With HSE03, we obtain for Rh2Ni2Mg3In (Fmmm) (+1.5% biaxial strain in the (100) plane) a volume of 14.9 Å³ per atom.
With rVV10, we obtain for BiSb3Se6 (Cm) a volume of 29.3 Å³ per atom.
With r2SCAN meta-GGA, we obtain for IrCuS₂ (P2₁/m, No. 11) a volume of 18.3 Å³ per atom.
Calculations on hexagonal Pd2Ge (P-62m) with r2SCAN+D3(BJ)-ATM yield a volume of 14.9 Å³ per atom.